Within LDA, Hf5S6Te4 (space group P3m1) (remark: doubtful: it includes the strain energy of another functional's geometry) is found to have a formation enthalpy of -1.3 eV per atom.

CdZn5SSe5 (space group P3m1) was studied in PET-MAD-S 1.6 (machine-learned potential), where its volume equals 23 Å³ per atom.

Within PBEsol, MgY2Ag (space group I-4m2) is found to have a volume of 25 Å³ per atom.

HfPtS2Se2 (space group Cm) was studied in HSE12s, where its calculated electronic band gap equals 0.9 eV.